DFT results

Compound & Space group & Case & Method & Formation energy E$_{f}$ [eV] \\
\hline
tetragonal Ga$_{6}$MoHf & P4/mmm, No. 123 & neutral Hf$_{\mathrm{Ga}}$ center (next to 8 Ga and 4 Hf), 32-atom cell, chemical potentials of the pure elements & PBEsol & 1.35 \\